DFT results

Calculations on Rb4NiMn2O6 (rubidium nickel manganese oxide) in C2/m, No. 12 with PBE+U yield a formation energy of -1.66 eV/atom.
With hybrid DFT (HSE06), we obtain for Pd3Al5 intermetallic in Pmmm, No. 47 (remark: doubtful: it includes the strain energy of another functional's geometry) a formation energy of -0.73 eV/atom.
Calculations on perovskite-type BCeRh3 with SevenNet-l3i5 (machine-learned potential) yield a formation energy of -0.77 eV/atom.
Calculations on Pt4NiCd in P4/mmm with MS-B86bl (remark: doubtful: it includes the strain energy of another functional's geometry) yield a formation energy of -0.14 eV/atom.
Calculations on MnRuSi2 (manganese ruthenium silicide) in P21, No. 4 with DFT (r2SCAN) (remark: doubtful: it includes the strain energy of another functional's geometry) yield a formation energy of -0.46 eV/atom.
With PET-OMat-S (machine-learned potential), we obtain for Nb3Cu intermetallic in Pm-3n, No. 223 a formation energy of 0.08 eV/atom.
With PET-MAD-S 1.6 (machine-learned potential), we obtain for Hf3Si5Ge in C2 a formation energy of -0.45 eV/atom.
Calculations on Cu2Ga2SSe3 in P1, No. 1 with PET-OMat-S+D3(BJ) (machine-learned potential) yield a formation energy of -0.48 eV/atom.
With hybrid DFT (HSE06), we obtain for NaInAs in C2/m (remark: doubtful: it includes the strain energy of another functional's geometry) a formation energy of -0.42 eV/atom.
Calculations on Ca3Co2O6 (calcium cobalt oxide) in R-3c, No. 167 with DFT (PBEsol) yield a formation energy of -2.18 eV/atom.
With r²SCAN+SOC, we obtain for Ge3HfNb2Si3 in C2, No. 5 a formation energy of -0.42 eV/atom.
With WC, we obtain for NaScAg2Cl6 (sodium scandium silver chloride) in R3, No. 146 (remark: doubtful: it includes the strain energy of another functional's geometry) a formation energy of -1.39 eV/atom.
Calculations on BaCo2Ga5 in Immm with DFT (PBEsol) yield a formation energy of -0.36 eV/atom.
Calculations on Ag2O (silver oxide) in R-3m, No. 166 with vdW-DF-cx (remark: doubtful: it includes the strain energy of another functional's geometry) yield a formation energy of -0.07 eV/atom. As measured, Ag2O (Pn-3m) has a formation enthalpy of -31.1 kJ/mol (298.15 K).
With PET-OMat-S (machine-learned potential), we obtain for C5Ge3Sn4 in P3m1, No. 156 a formation energy of 0.81 eV/atom.
Calculations on karelianite (O3V2) with DFT (PBEsol) (remark: doubtful) yield a formation energy of -2.40 eV/atom. Measurements on it find a formation enthalpy of -290 kcal/mol (298 K).
With DFT (r2SCAN), we obtain for InPd4NiSn2 in Amm2 (remark: doubtful: it includes the strain energy of another functional's geometry) a formation energy of -0.38 eV/atom.
Calculations on TlBiS2 (thallium bismuth sulfide) in R3m, No. 160 with hybrid DFT (HSE06) yield a formation energy of -0.39 eV/atom.
With DFT (PBEsol), we obtain for Ta2GaGe in P63/mmc a formation energy of 0.06 eV/atom.
Calculations on MgTi3Fe8 intermetallic in R3m, No. 160 with BEEF-vdW (remark: doubtful: it includes the strain energy of another functional's geometry) yield a formation energy of -0.19 eV/atom.
Calculations on Mn3Co in I4/mmm with DFT (r2SCAN) (remark: doubtful: it includes the strain energy of another functional's geometry) yield a formation energy of 0.46 eV/atom.
Calculations on Hf3Sn2 intermetallic in P4/mbm, No. 127 with SevenNet-l3i5 (machine-learned potential) yield a formation energy of -0.31 eV/atom.
Calculations on Cu2GeHgS4 in Ama2, No. 40 with DFT (r2SCAN) yield a formation energy of -0.28 eV/atom.
Calculations on Pt3S3SeTe2 in P3m1, No. 156 (P3m1-type order, 17% pairs of dissimilar atoms) with PET-OMAD-S (machine-learned potential) (remark: doubtful: it includes the strain energy of another functional's geometry) yield a formation energy of -0.35 eV/atom.
Calculations on Co2NiCu3 intermetallic in P3m1, No. 156 with DFT (PBEsol) yield a formation energy of 0.09 eV/atom.
Calculations on V3WCo4Ge4 (vanadium tungsten cobalt germanide) in Pm, No. 6 with N12 yield a formation energy of -0.45 eV/atom.
Calculations on Zr2WRu3Si3 (zirconium tungsten ruthenium silicide) in Amm2, No. 38 with OFR2 (remark: doubtful: it includes the strain energy of another functional's geometry) yield a formation energy of -0.70 eV/atom.
Calculations on Ti2Ir3Ni2Al3 intermetallic in P4mm, No. 99 with PET-OMat-S (machine-learned potential) yield a formation energy of -0.79 eV/atom.
With MACE-MPA-0 (machine-learned potential), we obtain for CuLaOTe in P4/nmm, No. 129 a formation energy of -1.97 eV/atom.
Calculations on MnRu2Co3 intermetallic in C2/m, No. 12 with MACE-MPA-0 (machine-learned potential) yield a formation energy of 0.14 eV/atom.
Calculations on FeGa4Al intermetallic in I4/mcm, No. 140 with DFT (r2SCAN) (remark: doubtful: it includes the strain energy of another functional's geometry) yield a formation energy of -0.05 eV/atom.
With PET-OMat-S (machine-learned potential), we obtain for YPd2Ge2 (yttrium palladium germanide) in P4/nmm, No. 129 a formation energy of -0.78 eV/atom.